anatase TiO2:Te (3 Te_Ti per 8 f.u.) (single SQS, zero stress, space group P1) was studied in r2SCAN+rVV10 (remark: not checked against measurements; the anatase cell is partly reconstructed), where its mean bond length of Te equals 1.965 Å, its effective coordination number of Te equals 3.5, its mean bond length of Ti equals 1.900 Å and its effective coordination number of Ti equals 4.8.